DFT results

At the DFT-PBEsol level, the (010) surface plane of GaNi2Y2 in Immm (10.6 Å film) shows a N(E) within ~0.2 eV of E_F of 0.846 states/eV per atom.

At the HSEsol level, the (100) surface of CaZn2GaSi in I-4m2 (6.0 Å film) (remark: doubtful) shows a N(E) within ~0.2 eV of E_F of 0.305 states/eV per atom.

At the DFT-PBEsol level, a (100) film of CrB (about 9 Å thick, with Mo for the outermost Cr) shows a N(E) within ~0.2 eV of E_F of 0.702 states/eV per atom.

At the DFT (LDA) level, Ru3MoSi2 in P4/mmm shows a N(E) within ~0.2 eV of E_F of 0.433 states/eV per atom.

At the DFT-HSE06 level, the (100) surface plane of MnWTa2 in Pmma (8.9 Å film) shows a N(E) within ~0.2 eV of E_F of 0.588 states/eV per atom.

According to r2SCAN+rVV10, SnIrS4 in P2/m has a N(E) within ~0.2 eV of E_F of 0.440 states/eV per atom.

At the DFT-HSE06 level, a (001) film of Sn3GaSc2 (about 8 Å thick (on the ordered crystal's own axes), with Ge for the outermost Sn) (remark: doubtful) shows a N(E) within ~0.2 eV of E_F of 0.792 states/eV per atom.

According to DFT-r2SCAN, FePt4Ni3 in I4/mmm has a N(E) within ~0.2 eV of E_F of 0.817 states/eV per atom, a spin polarization P close to the Fermi level of -61.28 % and a largest local magnetic moment (spin contribution) of 3.450 Bohr magnetons.

According to MS-B86bl, Pd4RhY5 in P4/mmm has a N(E) within ~0.2 eV of E_F of 0.569 states/eV per atom.

At the HSE03 level, the (10-10) surface plane of Al6Zn2Rh in P-62m (12.3 Å film) shows a N(E) within ~0.2 eV of E_F of 0.298 states/eV per atom.

According to DFT-PBEsol, the (100) surface plane of VTiC in I-4m2 (6.2 Å film) has a N(E) within ~0.2 eV of E_F of 0.817 states/eV per atom.

According to DFT-r2SCAN, the (11-20) surface plane of CoRu2Mo in P-6m2 (5.4 Å film) has a N(E) within ~0.2 eV of E_F of 0.932 states/eV per atom, a spin polarization P close to the Fermi level of -16.03 % and a largest local magnetic moment (spin contribution) of 2.196 Bohr magnetons.

According to DFT-r2SCAN, LaNi2Ga in R-3m has a N(E) within ~0.2 eV of E_F of 0.688 states/eV per atom and an average v_F of 4.076 10⁵ m/s.

At the DFT-HSE06 level, the (10-11) surface plane of Ti4C in R-3m (5.1 Å film) shows a N(E) within ~0.2 eV of E_F of 0.573 states/eV per atom.

According to DFT-PBEsol, the (110) surface plane of RuTa2 in P4/mmm (6.7 Å film) (remark: doubtful) has a N(E) within ~0.2 eV of E_F of 1.018 states/eV per atom.

According to DFT-r2SCAN, the (110) surface plane of Sc5As4Se in I4/m (18.1 Å film) has a N(E) within ~0.2 eV of E_F of 0.239 states/eV per atom.

According to DFT-r2SCAN, the (110) surface of In6AsSb5 in Amm2 (8.4 Å film) has a N(E) within ~0.2 eV of E_F of 0.315 states/eV per atom.

According to rVV10, the (11-20) surface plane of SnIn in P-6m2 (19.4 Å film) (remark: doubtful) has a N(E) within ~0.2 eV of E_F of 0.604 states/eV per atom.

At the DFT-PBEsol level, a (110) film of PtNb4Ta5 (about 9 Å thick ({110} on the underlying cubic axes)) shows a N(E) within ~0.2 eV of E_F of 1.057 states/eV per atom.

According to DFT-r2SCAN, ZrHfCN in P3m1 has a N(E) within ~0.2 eV of E_F of 0.227 states/eV per atom.

According to DFT-r2SCAN, the (100) surface plane of AlNiScN in P4/nmm (6.6 Å film) has a N(E) within ~0.2 eV of E_F of 0.474 states/eV per atom.

According to DFT-HSE06, a (110) film of Sn4Zn2Sr3 (about 9 Å thick (on the ordered crystal's own axes), with Pb for the outermost Sn) has a N(E) within ~0.2 eV of E_F of 0.432 states/eV per atom.

At the r2SCAN-L level, the (110) surface of Cu4Si in I4/m (7.9 Å film) shows a N(E) within ~0.2 eV of E_F of 0.326 states/eV per atom.

At the BLYP level, InPdPt in C2/m shows a N(E) within ~0.2 eV of E_F of 0.312 states/eV per atom.